Simulation summary

Within DFT (r2SCAN), Sc₃Ge (space group P4₂/n) is found to have an enthalpy of formation of -0.57 eV per atom.